First-principles data

GaK₆Na₃P₄ [P6₃/mmc] was studied in HSE, where its calculated energy gap equals 1.71 eV.

Cu₂Zn₁₀Zr [Fmmm] was studied in r²SCAN, where its calculated energy gap equals 0.00 eV.

Within HSE, Cs₃ErNd₂Se₆ [C2/m] (remark: 4f levels left out) is found to have a calculated energy gap of 2.56 eV.

Al₂H₈Mn₉O₃₂Si₈ [P1̄] was studied in HSE, where its calculated energy gap equals 4.33 eV.

AgCeFrS₃ [Cmcm] was studied in HSE, where its calculated energy gap equals 1.80 eV.

Ag₆AlZn₅ [Cmmm] was studied in r²SCAN, where its calculated energy gap equals 0.00 eV.

Within HSE, Au₆Ge₃La₂ [P6̄2m] is found to have a calculated energy gap of 0.00 eV.

Within HSE, Ba6Bi2AsS [P21/c] is found to have a calculated energy gap of 0.00 eV.

Within HSE, ordered MgGe₀.₅Si₀.₅N₂ [Pmn2₁] is found to have a calculated energy gap of 3.97 eV.

Within HSE, C12H10CdN2O4 [I4122] is found to have a calculated energy gap of 4.02 eV.

S₅Ta [P2₁/m] was studied in HSE, where its calculated energy gap equals 0.00 eV.

Within HSE, AgCl₆SrY [P3̄1c] is found to have a calculated energy gap of 5.33 eV.

ordered BaAg₂In₀.₅Ga₁.₅ [P4̄m2] was studied in r²SCAN, where its calculated energy gap equals 0.00 eV.

LiN₄Nb₂Pu [P2/m] was studied in HSE, where its calculated energy gap equals 0.00 eV.

Ba₉N₂Pb₃ [P3̄m1] was studied in HSE, where its calculated energy gap equals 0.00 eV.

IrNiO₆Zn₂ [P2₁/c] was studied in HSE, where its calculated energy gap equals 1.39 eV.

BaAl2SnS6 [C2/c] was studied in HSE, where its calculated energy gap equals 1.57 eV.

Ge₄Ni₄Y₃ [Immm] was studied in r²SCAN, where its calculated energy gap equals 0.00 eV.

Within HSE, F₉Pb₂Rb₃Sr [P3̄m1] is found to have a calculated energy gap of 4.92 eV.

C₁₆H₁₆BrNO [P2₁] was studied in HSE, where its calculated energy gap equals 4.38 eV.

Within HSE, silver tetrachloroaluminate [I4̄] is found to have a calculated energy gap of 5.17 eV.

RaFeF6 [C2/m] was studied in HSE, where its calculated energy gap equals 1.93 eV.

Within HSE, Ce2PuZrN4 [P2/m] is found to have a calculated energy gap of 0.00 eV.

Within r2SCAN+rVV10, Ce₂MgRb₃Se₆ [C2/m] is found to have a calculated energy gap of 0.00 eV.